DFT results

MS-PBEl predicts that KCdFBrCl in Cm has a calculated bandgap of 4.05 eV.